* Ni<sub>2</sub>LiS<sub>2</sub> (0001) (P-3m1), sites: 1: RPA, on RPBE's structures ΔE_Cl* (RPA) -1.61 eV